formula	symmetry	system	theory	remark	surface formation energy [J m⁻²]
LaRhBN	#129	(001)-oriented surface, 14.9 Å thick film	MS0	doubtful: it includes the strain energy of another functional's geometry	0.93
CsYbS2	#166	(11-20)-oriented surface, 4.0 Å thick film	PET-OMat-S (machine-learned potential)	-	0.28